Computed values

According to r2SCAN+SOC, the (010) surface of Pt2B (Fddd) (4.3 Å film) has a theoretical bandgap of 0.0 eV.
At the PBEsol+D3(BJ) level, Hg$_2$Zn$_2$STe$_3$ (No. 1) (remark: doubtful: so small a gap may close between the k-points) shows a theoretical bandgap of 0.1 eV.